| Formula | System | Theory | Remark | Result |
|---|---|---|---|---|
| splitting of surface-bound RhCl(CO)₂ into surface-bound Rh(CO)₂ and Cl on the Al/Rh-terminated (110) face of RhAl already carrying 11.9 adsorbed hydrogen atoms per square nanometer | lateral cell area: 1.01 nm² | RPBE//rev-vdW-DF2 | the barrier may be too high, as the path starts above the reactants' lowest state; the saddle has no imaginary mode on a rigid slab | activation barrier from the adsorbed reactant 0.50 eV; energy of the transition state relative to the gas-phase reactant -1.16 eV |
| (Mg, Nb)-codoped t-ZrO₂ (P42/nmc) with dopants on 6.25% and 12.5% of cation sites, respectively | 0 GPa, Zr₂₆Nb₄Mg₂O₆₄ quasirandom supercell, single configuration | r²SCAN | the same calculation in r2SCAN+rVV10 missed its lab check | mean static permittivity (at fixed strain) 63.9; lowest principal static permittivity (at fixed strain) 18.7; middle principal static permittivity (at fixed strain) 78.3; highest principal static permittivity (at fixed strain) 94.8 |
| SiO₂(101) surface in the α-cristobalite phase with a silanol number of 4.9 OH/nm² (single silanols) | etch step (*NH)(*O)2SiF + HCl(g) → (*NH)(*O)SiClF + *OH (HCl breaking the Si-O back bond; NH in place of one of the site's O neighbours), 1.63 nm² slab model | transition-state theory on HSE06-D3(BJ)//r²SCAN+rVV10 with a ωB97M-V cluster correction | r2SCAN+rVV10 missed its lab check on barriers | log10 of the rate of crossing the barrier in s⁻¹ (from the gas at 1 Torr, per free site, 25 °C) -19.9; log10 of the rate of crossing the barrier in s⁻¹ (from the gas at 1 Torr, per free site, 250 °C) -10.4; log10 of the rate of crossing the barrier in s⁻¹ (from the gas at 1 Torr, per free site, 600 °C) -5.2; log10 of the rate constant of crossing the barrier in s⁻¹ (from the adsorbed state, 25 °C) -15.3; log10 of the rate constant of crossing the barrier in s⁻¹ (from the adsorbed state, 250 °C) -3.5; log10 of the rate constant of crossing the barrier in s⁻¹ (from the adsorbed state, 600 °C) 2.7 |
| Si-C scission of Si(OH)₃-CH₂F by OH⁻ in water, modelling a low-k film before or after plasma exposure | microsolvated by 3 extra waters, 1 mol/L etchant, associative route | ωB97M-V/C-PCM//B3LYP-D4 | this method missed its lab check | Gibbs energy of the reactant complex relative to the separated reactants (25 °C) -18.1 kJ/mol; Gibbs energy of the first transition state relative to the separated reactants (Si-O forms, 25 °C) 27.2 kJ/mol; Gibbs energy of the intermediate relative to the separated reactants (adduct, 25 °C) 1.1 kJ/mol; Gibbs energy of the second transition state relative to the separated reactants (Si-C breaks and H transfer, 25 °C) 76.0 kJ/mol; Gibbs energy of the product complex relative to the separated reactants (25 °C) -116.1 kJ/mol |
| Si(SiH₃)(OH)₂-H + OH⁻ + N(CH₃)₄⁺ (aq), Si-H bond cleavage (Si cluster) | 3 more waters included explicitly, 1 mol dm⁻³ etchant with its components already associated, proceeds associatively | ωB97M-V/SMD//B3LYP-D4 | this method missed its lab check | electronic energy of the reactant complex relative to the separated reactants -85.8 kJ/mol; electronic energy of the intermediate relative to the separated reactants (adduct) -71.3 kJ/mol; electronic energy of the second transition state relative to the separated reactants (Si-H breaks and H transfer) -38.2 kJ/mol; electronic energy of the product complex relative to the separated reactants -148.8 kJ/mol |
| first intermediate in the aqueous oxidation of the Ge-Si bond of GeH2(OH)-SiH3 (a cluster model of SiGe) by H2O2 with HCl | 3 further explicit waters, etchant at 1 mol/L, its parts already together, multistep oxidation; at this point: with the bond whole | B3LYP-D4/C-PCM | - | Ge-Si distance (bond to the leaving group) 2.682 Å |
| amorphous indium gallium zinc oxide with an atomic ratio of In:Ga:Zn = 2:3:1 | O atom (bonded to 3 In; 2.73 Å from the defect) at interstitial H (charge -1; as H on metal; nearest metals Ga at 1.5 Å, Ga at 2.5 Å, Ga at 2.7 Å, In at 2.9 Å and In at 3.2 Å) | LAK on r²SCAN geometries | such values missed their lab check; a learned potential made the glass; usually not the lowest form at this charge | quadrupole coupling C_Q of ¹⁷O 5.62 MHz |
| NF3 adsorbed on bare Ni(111) | coverage 1.20 per nm², intact | r²SCAN+rVV10 | this method missed its lab check; at best metastable, as a reacted form is lower in r2SCAN+rVV10 | adsorption energy (negative if bound) -0.43 eV |